Calculated properties

- W3GaAl3Ge2 in #5, neutral vacant aluminum site (VAl) (next to 3 Ga, 2 Ge and 5 W), pure-element reservoirs, 27-atom supercell: vdW-DF3-opt1 (remark: doubtful: it includes the strain energy of another functional's geometry) formation enthalpy 2.8 eV
- Ba2CuF6 in #64, neutral vacant fluorine site (VF) (5-fold site), simulation box of 36 atoms: r2SCAN mean outward displacement of first-shell atoms from the defect site -0.060 Å, maximum change in position of a host atom 0.559 Å
- (11-20)-oriented WCr3Al2C2 surface in #156, 7.2 Å thick film: r2SCAN (remark: doubtful) E_vac − EF 4.1 eV
- La3CrAl3Ge2 in #189: r²SCAN+rVV10 density of states within about 0.2 eV of the Fermi energy 0.338 states/eV per atom, DOS spin polarization near EF -16.57 %, highest spin moment of any atom 3.393 Bohr magnetons
- ordered SrPb2O2Br0.5Cl1.5 in #1: rev-vdW-DF2 V/N 25 A^3/atom
- (100)-oriented Mg2IrSi2 surface in #127, 15.5 Å thick film: PBEsol surface formation energy 1.7 J m⁻²
- Pt2AuAg3 in P-3m1, (0001) surface, 14.1 Å film: EAM (force field) surface formation energy 0.7 J m⁻²
- (010)-oriented ordered In0.25Al0.75P0.75As0.25 surface in #8, 4.0 Å thick film: r²SCAN+D3(BJ)-ATM valence band maximum below the vacuum level 6.0 eV
- Y2PtAl in #123: PBEsol bulk elastic modulus 87 GPa
- ordered In0.5Ga0.5As0.5Sb0.5 in #115, selenium incorporated on the arsenic sublattice (SeAs) (next to 4 Ga), 1 of 8 replaced: r²SCAN+D3(BJ)-ATM (remark: doubtful) ΔE_sub 0.0 eV
- Pb2CdSn2S5 in #166: SevenNet-l3i5 (machine-learned potential) V/N 25 A^3/atom
- (110)-oriented Rb2TeSe2 surface in #36, 19.0 Å thick film: MS0 E_vac − E_CBM 2.7 eV
- TlCl (thallium chloride) in #225, (001) facet, 12.7 Å thick film: PBEsol surface formation energy 0.1 J m⁻²
- NiAgCu4 in #164: PBEsol density of states within about 0.2 eV of the Fermi energy 0.462 states/eV per atom, DOS spin polarization near EF -11.86 %, Hill-averaged shear modulus GH 57.43 GPa, Hill-averaged Young's modulus 154.3 GPa, elastic constant C11 270.9 GPa, elastic constant C12 126.2 GPa
- (10-10)-oriented ordered Cs0.25Rb0.75Au surface in #166, 8.3 Å thick film: r2SCAN surface formation energy 0.2 J m⁻²
- Rb2Cd2SSe2 in #12, neutral sulfur-on-selenium antisite defect (SSe), pure-element reservoirs, 28-atom supercell: r2SCAN formation enthalpy 0.0 eV
- MgZn3Se4 in P-43m, neutral Mg vacancy, 32-atom cell, from the pure elements: PET-OMat-S (machine-learned potential) formation enthalpy 4.4 eV
- (100)-oriented TiMo8 surface in #12, 6.0 Å thick film: PBEsol+DMFT largest paramagnetic-state d-shell local moment at long times 0.191 Bohr magnetons, maximum equal-time d-shell moment 1.868 Bohr magnetons, quasiparticle mass enhancement 1.142
- LaScO3 (lanthanum scandate) in #11, (001) facet, 6.4 Å thick film: LDA E_vac − E_CBM 2.2 eV
- α-manganese molybdate, gallium incorporated on the manganese sublattice (GaMn) (site 2 of 2), 1 of 4 replaced: r2SCAN (remark: not the ground state) ΔE_sub 1.9 eV
- VCo3Ni3 in #176: SevenNet-l3i5 (machine-learned potential) V/N 11 A^3/atom
- Bi4TeSe5 in Cm: r²SCAN+D3(BJ) electron effective mass 0.15 m0
- ordered Sn0.25Ge0.75SeS in #1: r²SCAN+D3(BJ) ΔHf -0.4 eV per atom
- (101)-oriented Ti3MoRu2 surface in #123, 11.6 Å thick film: HSE06 density of states within about 0.2 eV of the Fermi energy 0.420 states/eV per atom
- Y4CuSn8 in #25, scandium incorporated on the yttrium sublattice (ScY) (site 3 of 4), 1 of 8 replaced: PBEsol density of states within about 0.4 eV of the Fermi energy 0.371 states/eV per atom
- SrTiN2 in P4/nmm, (100) surface, 17.3 Å film: HSE12+SOC E_vac − E_CBM 1.5 eV
- NaMg7C12 in #12, closely spaced dopants: LDA (remark: doubtful) total magnetic moment per cell 0.310 Bohr magnetons, highest spin moment of any atom 0.049 Bohr magnetons
- Sr2CuSO2 in Immm: vdW-DF-C09 density of states within about 0.4 eV of the Fermi energy 0.157 states/eV per atom
- Zr3GeSi in C2/m, Sb substituting for Si, 1 in 6: LDA density of states within about 0.4 eV of the Fermi energy 0.707 states/eV per atom
- Hf2ZrNbN4 in #166: r²SCAN+D3(BJ) density of states within about 0.2 eV of the Fermi energy 0.331 states/eV per atom
- TiNi8 in #139: EAM (force field) V/N 11 A^3/atom
- CuTi2Te4 in I41/amd, Sn substituting for Ti, 1 in 8: HSE06 (remark: doubtful: it includes the strain energy of another functional's geometry) ΔE_sub 1.3 eV